{"formula": "a-In-Zn-O (cation ratio In:Zn = 1:3)", "case": "Zn atom (bonded to 4 O; 3.56 Å from the defect) at an O vacancy holding two H (charge 0; as two H on metals; the missing O was bonded to 4 Zn; nearest metals Zn at 1.7 Å, Zn at 2.0 Å, Zn at 2.5 Å, Zn at 3.1 Å and Zn at 3.4 Å)", "xc": "LAK on r²SCAN geometries", "remark": "such values missed their lab check; a learned potential made the glass; includes a lasting rearrangement of the glass", "quadrupole coupling C_Q of ⁶⁷Zn [MHz]": -18.6}
{"formula": "a-In-Zn-O (cation ratio In:Zn = 1:1)", "case": "Zn atom (bonded to 4 O; to 5 O without the defect; 2.21 Å from the defect) at an O vacancy (charge +2; the missing O was bonded to 3 In and 1 Zn; nearest metals In at 2.0 Å, Zn at 2.2 Å, In at 2.4 Å, In at 2.5 Å and In at 3.5 Å)", "xc": "r²SCAN", "remark": "such values missed their lab check; a learned potential made the glass", "quadrupole coupling C_Q of ⁶⁷Zn [MHz]": 20.9, "field-gradient asymmetry η": 0.40}
{"formula": "amorphous Ga-Zn oxide (Ga:Zn = 1:1)", "case": "Zn atom (bonded to 4 O at 1.89 to 2.03 Å), defect-free, quenched sample 3", "xc": "r²SCAN with semicore states", "remark": "such values missed their lab check; a learned potential made the glass; the sign means little, as η is near 1", "quadrupole coupling C_Q of ⁶⁷Zn [MHz]": 18.6}
{"formula": "amorphous In-Ga-Zn-O (In:Ga:Zn = 2:1:3)", "case": "Zn atom (bonded to 4 O at 1.89 to 2.09 Å), quenched structure 7, no defects", "xc": "r²SCAN with semicore states", "remark": "such values missed their lab check; a learned potential made the glass; the sign means little, as η is near 1", "quadrupole coupling C_Q of ⁶⁷Zn [MHz]": 22.6}
{"formula": "amorphous In-Ga-Zn-O (In:Ga:Zn = 1:3:6)", "case": "Zn atom (bonded to 4 O; 3.46 Å from the defect) at an O vacancy (charge 0; the missing O was bonded to 2 Ga and 1 Zn; nearest metals Ga at 1.5 Å, Ga at 1.6 Å, Zn at 2.4 Å, Ga at 3.3 Å and Zn at 3.5 Å)", "xc": "HSE06 on r²SCAN geometries", "remark": "such values missed their lab check; a learned potential made the glass", "quadrupole coupling C_Q of ⁶⁷Zn [MHz]": 26.8}
{"formula": "a-Ga-Zn-O (cation ratio Ga:Zn = 1:2)", "case": "Zn atom (bonded to 4 O at 1.92 to 2.10 Å), quenched structure 7, no defects", "xc": "r²SCAN with semicore states", "remark": "such values missed their lab check; a learned potential made the glass; the sign means little, as η is near 1", "quadrupole coupling C_Q of ⁶⁷Zn [MHz]": 19.2}
{"formula": "a-Ga-Zn-O (cation ratio Ga:Zn = 1:5)", "case": "Zn atom (bonded to 4 O at 1.90 to 1.98 Å), quenched structure 6, no defects", "xc": "r²SCAN with semicore states", "remark": "such values missed their lab check; a learned potential made the glass", "quadrupole coupling C_Q of ⁶⁷Zn [MHz]": -17.8}
{"formula": "a-In-Zn-O (cation ratio In:Zn = 1:2)", "case": "Zn atom (bonded to 4 O; 2.63 Å from the defect) at interstitial H (charge +1; as a hydroxyl; nearest metals Zn at 2.5 Å, Zn at 2.6 Å, Zn at 2.6 Å, Zn at 2.7 Å and Zn at 2.9 Å)", "xc": "LAK on r²SCAN geometries", "remark": "such values missed their lab check; a learned potential made the glass", "quadrupole coupling C_Q of ⁶⁷Zn [MHz]": 23.0}
{"formula": "amorphous In-Ga-Zn-O (In:Ga:Zn = 3:2:1)", "case": "Zn atom (bonded to 4 O; 3.64 Å from the defect) at an O vacancy (charge 0; the missing O was bonded to 1 In, 1 Ga and 1 Zn; nearest metals In at 1.8 Å, Ga at 2.5 Å, Zn at 2.6 Å, Zn at 2.7 Å and In at 3.3 Å)", "xc": "r²SCAN", "remark": "such values missed their lab check; a learned potential made the glass; it may ionize in a larger cell; the sign means little, as η is near 1", "quadrupole coupling C_Q of ⁶⁷Zn [MHz]": -18.4, "field-gradient asymmetry η": 1}
{"formula": "amorphous In-Zn oxide (In:Zn = 5:1)", "case": "Zn atom (bonded to 5 O at 2.01 to 2.27 Å), defect-free, quenched sample 3", "xc": "r²SCAN with semicore states", "remark": "such values missed their lab check; a learned potential made the glass", "quadrupole coupling C_Q of ⁶⁷Zn [MHz]": 14.3}
{"formula": "amorphous In-Zn oxide (In:Zn = 2:1)", "case": "Zn atom (bonded to 4 O; 1.91 Å from the defect) at an O vacancy (charge 0; the missing O was bonded to 1 In and 3 Zn; nearest metals Zn at 1.9 Å, In at 2.2 Å, Zn at 2.3 Å, Zn at 2.3 Å and In at 3.3 Å)", "xc": "LAK on r²SCAN geometries", "remark": "such values missed their lab check; a learned potential made the glass; includes a lasting rearrangement of the glass", "quadrupole coupling C_Q of ⁶⁷Zn [MHz]": 20.1}
{"formula": "amorphous In-Ga-Zn-O (In:Ga:Zn = 1:1:4)", "case": "Zn atom (bonded to 5 O; to 4 O without the defect; 2.94 Å from the defect) at interstitial H (charge -1; as a hydroxyl; nearest metals Zn at 2.3 Å, Zn at 2.5 Å, Zn at 2.5 Å, Zn at 2.6 Å and Ga at 2.9 Å)", "xc": "r²SCAN", "remark": "such values missed their lab check; a learned potential made the glass; it may ionize in a larger cell; metals trap two of the electrons, and in HSE06 such forms are almost never as stable as charge +1; includes a lasting rearrangement of the glass", "quadrupole coupling C_Q of ⁶⁷Zn [MHz]": -15.2, "field-gradient asymmetry η": 0.34}